First-principles data

adsorbed MoH on silicon-terminated MoSi2(10-11) (hexagonal polymorph) was studied in rev-vdW-DF2, where its closest Mo(ads)–Si(surf) contact equals 2.35 Å, its shortest bond from adsorbate Mo to surface Mo equals 2.58 Å and its Mo–H bond distance in the adsorbate equals 1.75 Å.